Zr3Rh2CuAl3 [P-62m]; r²SCAN; interband ε2 (0.5 eV): 17; interband ε2 (0.75 eV): 28; interband ε2 (1 eV): 49; interband ε2 (1.25 eV): 43; interband ε2 (1.5 eV): 36; interband ε2 (2 eV): 26
intermetallic Mg$_{14}$HfAl [#38]; r²SCAN; interband ε2 (3 eV): 7.0; interband ε2 (5 eV): 1.3
Y5Ag4Ga [P4/mmm]; r²SCAN; interband ε2 (0.5 eV): 84; interband ε2 (0.75 eV): 53; interband ε2 (1 eV): 23; interband ε2 (1.25 eV): 18; interband ε2 (1.5 eV): 15; interband ε2 (2 eV): 11
GeNb$_{3}$S$_{6}$ [#193]; r²SCAN; interband ε2 (0.5 eV): 6.4; interband ε2 (0.75 eV): 2.4; interband ε2 (1 eV): 1.8; interband ε2 (1.25 eV): 0.97; interband ε2 (1.5 eV): 0.60; interband ε2 (2 eV): 8.1
Zn2GaAl5 [Cmcm]; r²SCAN; interband ε2 (3 eV): 11; interband ε2 (5 eV): 2.0
Cu3AsS4 [I-42m]; r²SCAN; interband ε2 (3 eV): 9.6; interband ε2 (5 eV): 5.6
BiY$_{6}$Se$_{3}$S$_{2}$ [#12]; r²SCAN; interband ε2 (0.5 eV): 59; interband ε2 (0.75 eV): 47; interband ε2 (1 eV): 22; interband ε2 (1.25 eV): 13; interband ε2 (1.5 eV): 7.6; interband ε2 (2 eV): 4.5
Au2SiTe3 [Imm2]; r²SCAN+rVV10; interband ε2 (3 eV): 12; interband ε2 (5 eV): 7.2
intermetallic La$_{5}$Ag$_{4}$Zn [#123]; r²SCAN; interband ε2 (3 eV): 7.2; interband ε2 (5 eV): 5.3
intermetallic SrCaCuGa [#38]; r²SCAN; interband ε2 (3 eV): 5.9; interband ε2 (5 eV): 4.4
Y2N [R-3m]; r²SCAN+rVV10; interband ε2 (3 eV): 4.9; interband ε2 (5 eV): 4.9
SrLa3Al2 [Pmc21]; r²SCAN; interband ε2 (0.5 eV): 47; interband ε2 (0.75 eV): 37; interband ε2 (1 eV): 38; interband ε2 (1.25 eV): 34; interband ε2 (1.5 eV): 31; interband ε2 (2 eV): 21
intermetallic SrPd$_{2}$In$_{3}$ [#63]; r²SCAN; interband ε2 (0.5 eV): 64; interband ε2 (0.75 eV): 43; interband ε2 (1 eV): 24; interband ε2 (1.25 eV): 19; interband ε2 (1.5 eV): 19; interband ε2 (2 eV): 18
CaPb3 [Pm-3m]; r²SCAN; interband ε2 (0.5 eV): 150; interband ε2 (0.75 eV): 127; interband ε2 (1 eV): 104; interband ε2 (1.25 eV): 51; interband ε2 (1.5 eV): 37; interband ε2 (2 eV): 13
strontium palladium tin germanide Sr$_{2}$Pd$_{3}$Sn$_{4}$Ge [#115]; r²SCAN; interband ε2 (3 eV): 9.3; interband ε2 (5 eV): 6.1
intermetallic Mg$_{3}$IrCu [#63]; r²SCAN; interband ε2 (3 eV): 10; interband ε2 (5 eV): 4.4